Computed values

* Br<sub>6</sub>CdPb (R-3): BEEF-vdW G<sub>VRH</sub> 7.71 GPa, isotropic Young's modulus in the Voigt–Reuss–Hill (VRH) scheme 19.98 GPa, elastic stiffness constant C<sub>11</sub> 23.65 GPa, elastic stiffness constant C<sub>12</sub> 9.04 GPa, elastic stiffness constant C<sub>13</sub> 12.86 GPa